Calculated properties

Compound & Space group & Case & Functional & Remark & Result & observed \\
\hline
W5CdB18 & P3m1, no. 156 & - & r2SCAN & - & shear modulus 162 GPa; Young's modulus 393 GPa & - \\
Ca(SH)Br & P6_3mc, no. 186 & no spin & r2SCAN+rVV10 & - & calculated band gap 4.53 eV & - \\
sodium tetrabromogallate & Pnma, no. 62 & - & r2SCAN+rVV10 & - & formation energy -1.25 eV/atom & - \\
Co2Te3O8(110) surface & C2/c, no. 15 & - & r2SCAN & - & surface energy 0.41 J/m2 & - \\
Ta2GaC MAX phase & P63/mmc & (10-10) surface & r2SCAN & - & work function 3.99 eV & - \\
defect chalcopyrite cadmium indium telluride(110) surface & - & - & r2SCAN & on (110), next to In and Te & energy of H2's fragments side by side in r2SCAN 1.13 eV & - \\
Al3Hf16N12Cl & P6_3/mmc, no. 194 & no spin & r2SCAN & - & volume 13.6 Å³/atom & - \\
Hf2GeN(10-11) surface & P6_3/mmc, no. 194 & - & PBEsol & - & surface energy 1.72 J/m2 & - \\
TmRu2Ge2 & I4/mmm, no. 139 & - & r2SCAN & 4f moments left out & net magnetic moment 0.00 μB/atom & - \\
BiTa3O9 & Pnma & - & HSE06 & - & volume 12.1 Å³/atom & - \\
Th3Pd4 & R-3, no. 148 & - & r2SCAN+rVV10 & - & shear modulus 20 GPa; Young's modulus 56 GPa & - \\
MnZr8Si7O32 & C2, no. 5 & - & PBE0 & the magnetic order is undecided & net magnetic moment 0.06 μB/atom & - \\
TbCoSi2 & Cmcm & (131) surface & r2SCAN & on (131), with the saddle 0.31 eV below the gas & barrier to splitting gaseous NH3 in r2SCAN 0.00 eV & - \\
Fe3Pt4Cu & P4/mmm, no. 123 & - & r2SCAN & - & formation energy -0.31 eV/atom & - \\
magnesium nitrate & Pa-3, no. 205 & - & HSE06 & - & calculated least direct gap 6.02 eV; density 2.25 g/cm³; energy above competing phases -187 meV/atom & density = 2.3 g/cm³ (cubic, approximate) \\
CdZn4Te5 & P3m1 & Sb on Te's site & r2SCAN+rVV10, against HSE06's band edges & - & defect's acceptor level, above the valence-band top 0.74 eV; defect's deepest level, from the nearer band edge 0.74 eV & - \\